{"compound": "Cs2CaCd2Te4", "space_group": "P-1", "system": "Rb substituting for Cs, 1 in 8", "method": "HSE06", "substitution energy E_sub [eV]": 0.14}